crystal	space group	case	functional	remark	result
diamond cubic Si	#227	pair made of substitutional platinum and substitutional sulfur, total magnetic moment 1 μB for q = -1 and 0 μB for q = -2, metastable configuration at q = -1	r²SCAN	it has rearranged away from the named sites; one charge is never the lowest (negative U); this method missed its lab check	transition level ε(-1/-2) measured from the VBM 0.20 eV; transition level ε(-1/-2) measured down from the CBM 0.57 eV
cubic Ni₃Si	#221	I at a vacancy trap on the Si sublattice, I coordinated by 12 Ni	r²SCAN	not checked against measurements; the lowest interstitial has a host atom off its site, which may take a high barrier to reach; the whole cell distorts with the interstitial, so it may depend much on the cell's size; the small cell strains the interstitial, raising its energy	binding energy Eb between the vacancy and the I interstitial (zero-point vibrations omitted, positive if binding is favourable) 6.95 eV; ZPE-corrected binding energy of interstitial iodine to the vacancy (positive for attraction) 6.95 eV
bixbyite In₂O₃	-	chromium replacing indium, In site symmetry C2, defect charge 0, unpaired e⁻: 3	r2SCAN + T-matrix and Boltzmann transport	this method missed its lab check; leaves out scattering by the defect's spin or reorientation	kL (300 K, defect conc. 1e17 cm⁻³) 13.4 W m⁻¹ K⁻¹; lattice component of the thermal conductivity at 300 K with 1 × 10¹⁸ defects per cm³ 13.4 W m⁻¹ K⁻¹; κph (T = 300 K, n_def = 1 × 10¹⁹ cm⁻³) 13.4 W m⁻¹ K⁻¹; lattice thermal conductivity κL (300 K, 1e20 defects/cm³) 12.8 W m⁻¹ K⁻¹; phononic thermal conductivity at 300 K with 1 × 10²¹ defects per cubic centimetre 10.1 W m⁻¹ K⁻¹
alpha-Al₂O₃	-	pair made of hafnium replacing aluminum and a hydrogen interstitial defect, spin state with total moment 1 μB for defect charge +1 and 0 μB for defect charge 0	HSE	one charge is never the lowest (negative U); such values missed their lab check	emission FWHM at 0 K for electron capture in charge state +1 0.77 eV; PL band width W(0 K) for hole capture by the 0 state 0.74 eV
the gas-phase oxidative addition Mo(CH2CHCH2)Cp(CO) + CH4 → MoH(CH2CHCH2)(CH3)Cp(CO)	-	-	transition-state theory with Eckart tunneling on ωB97M-V//ωB97X-D3(BJ)	this method missed its lab check on rates; may be far slower at low pressure	log10 k at 100 °C (high-pressure limit, k in cm³ molecule⁻¹ s⁻¹) -19.9; log10 k at 200 °C (high-pressure limit, k in cm³ molecule⁻¹ s⁻¹) -18.5; log10 k at 300 °C (high-pressure limit, k in cm³ molecule⁻¹ s⁻¹) -17.6; log10 k at 400 °C (high-pressure limit, k in cm³ molecule⁻¹ s⁻¹) -16.9
bare Ir(111)	-	C atom (bonded to 3 H and Al; C-Al 1.94 Å) of intact adsorbed AlHMe2, coverage 0.98 per nm²	RPBE ΔSCF on r2SCAN+rVV10 geometries	its lab check passed, but had no case like this; at best metastable, as a reacted form is lower	C 1s core-level binding energy relative to EF (calibrated against one experimental peak) 283.35 eV
orthorhombic ZrSi₂	#63	gallium replacing zirconium, rich limits from the elemental reference phases or the onset of spontaneous vacancy formation, neglecting secondary compound phases	PBEsol on r2SCAN geometries	not checked against measurements	defect formation energy of dissolved Ga, Zr-rich chemical potentials, bulk Ga reference 4.36 eV; defect formation energy of dissolved Ga, Si-rich chemical potentials, bulk Ga reference 2.08 eV
Ba-substituted polar orthorhombic Hf₀.₅Zr₀.₅O₂ with Ba on 6.25% of cation sites and 3.12% of the O sites vacant to compensate it	-	ε = 0% (biaxial), (111) film, Hf₁₅Zr₁₅Ba₂O₆₂ SQS supercell, uniform P reversal, oxygen moving across the cation planes via a Pbcm structure	r2SCAN+rVV10	-	average relative displacement of anions and cations on polarization reversal 0.646 Å; effective anion charge averaged over the switching path -2.04 e
dangling bond of Si3≡C• type near the SiO₂ interface with both polar faces of 4H-SiC (model 3)	-	0.8 Å into the 4H-SiC from interface 2, the C face, (000-1), of 4H-SiC against SiO2, total charge 0, reaction: C-H → bare C + H on a nearby anion	r2SCAN + transition-state theory with a kT/h prefactor	one path at one site in one model; the same calculation in HSE06 missed its lab check	base-10 logarithm of the zero-point-corrected forward rate in s⁻¹ at 125 °C -24.8; base-10 logarithm of the zero-point-corrected forward rate in s⁻¹ at 400 °C -9.1
the reaction Cu(P(CH3)3)(Cp)* → Cu(P(CH3)3)* + (Cp)* on Al-terminated θ-CuAl2(001) precovered with 6.6 CH3 per nm²	-	1.83 nm² cell	r2SCAN+rVV10//rev-vdW-DF2	the same calculation in rev-vdW-DF2 missed its lab check on clean surfaces' barriers; the surface itself rearranges; the saddle has no imaginary mode on a rigid slab; the layer rearranges into a higher form than its reference, and a lower one may exist	activation energy from the adsorbed reactant 0.12 eV
gas-phase reaction ZnCl(OAc) → ZnCl + OAc	-	-	CCSD(T)//PBE0-D3(BJ)	not checked against measurements; the program warned about an electronic state	ΔH_diss(298 K) of the bond 449.7 kJ/mol
bare Ta(110) substrate	-	ordered monolayer of the carboxylic acid C12H25NO2 (R-COOH → RCOO* + ½ H2, R = 11-aminoundecyl), coverage 4.35 molecules nm⁻², 1 per surface cell	BEEF-vdW on rev-vdW-DF2 geometries	this kind of calculation missed its lab check; such changes were mostly too negative; a carboxylate has bent over, and binds through its carbon too	ΔΦ -2.26 eV
otherwise clean GaAs(111)B-2×2	-	reaction C(CH3)3* → H* + CH2C(CH3)2(g) (β-hydride elimination; the group's β H atom goes to the As atom that bore the alkyl) at two atoms of one trimer (As-C(CH3)3 and bare As), periodic surface cell, 1.66 nm²	transition-state theory on RPBE//r2SCAN+rVV10	not checked against measurements; other bonds change too; this method's largest rise lies between other states	log10 of the rate constant in s⁻¹ from the start of the path at 400 °C 9.2; log10 of the rate constant in s⁻¹ from the start of the path at 550 °C 10.3; log10 of the rate constant in s⁻¹ from the start of the path at 700 °C 11.0
a-InGaZnO (In:Ga:Zn = 1:3:6)	-	O atom (bonded to 1 In and 3 Zn; 2.89 Å from the defect) at an O vacancy holding one H (charge +1; as H on metal; the missing O was bonded to 4 Zn; nearest metals Zn at 1.8 Å, Zn at 2.1 Å, Zn at 2.7 Å, Zn at 2.8 Å and Ga at 3.5 Å)	r²SCAN	such values missed their lab check; a learned potential made the glass	nuclear quadrupole coupling constant C_Q of ¹⁷O -1.32 MHz; quadrupolar asymmetry parameter ηQ 0.86
beta-Ga2O3	C2/m	Ge on Ga's site next to Mg on Ga's site, in its lowest form at each charge	HSE	not checked against measurements	relaxation volume of the defect with charge +1, electron chemical potential at the VBM 3.4 Å^3; defect relaxation volume in charge state +1 at EF = E_CBM 10.9 Å^3
amorphous In-Ga oxide (In:Ga = 1:1)	-	In atom (bonded to 5 O; 3.73 Å from the defect) at an O vacancy holding two H (charge 0; as two H on metals; the missing O was bonded to 2 In and 1 Ga; nearest metals Ga at 1.7 Å, In at 2.2 Å, In at 2.2 Å, In at 3.6 Å and Ga at 3.7 Å)	HSE06 on r2SCAN geometries	such values missed their lab check, which had only other elements; a learned potential made the glass; the sign means little, as η is near 1	C_Q(¹¹⁵In) 239 MHz